| compound | case | functional | remark | static permittivity perpendicular to c (at fixed strain) | static permittivity along c (at fixed strain) |
|---|---|---|---|---|---|
| wurtzite AlN alloyed with Ca and Sn at 25% and 25% of the cation sites, respectively | unstressed, disorder represented by a single Al₂₄Ca₁₂Sn₁₂N₄₈ quasirandom cell | DFT (PBEsol) | the gap is narrow, which makes responses unsure | 11.12 | 13.13 |
| wz-ZnO with a cation-site Cd concentration of 8.33% | (0001) film, -1% epitaxial strain, one Zn₄₄Cd₄O₄₈ SQS supercell | r²SCAN+rVV10 | not checked against measurements | 8.91 | 9.65 |